First-principles data

ordered Ba0.5Ca0.5Si2 (Pbam) by r2SCAN -> electric field gradient V_zz at Ba -1.00 ×10²¹ V/m², Ba-site field-gradient asymmetry parameter 0.14, Ba quadrupolar coupling constant C_Q (absolute value) 5.70 MHz, highest zero-field quadrupole resonance frequency of the Ba nuclei 2.86 MHz, electric field gradient V_zz at Ca -1.00 ×10²¹ V/m², Ca-site field-gradient asymmetry parameter 0.22